Simulation summary

Within r2SCAN, rhombohedral InScTe2 [R-3m] is found to have a ΔHf of -1.01 eV/atom.
Neutral V_Sn in rhombohedral SnZrNi2O6 [R3] (simulation box of 40 atoms) was studied in HSE06 (remark: not the ground state), where its calculated maximum bandgap in the neighbourhood of the Fermi energy equals 1.433 eV, its calculated energy separation between the highest filled and lowest empty states equals 0.000 eV, its total magnetic moment per cell equals 12 μ_B and its largest local magnetic moment (spin contribution) equals 1.712 μ_B.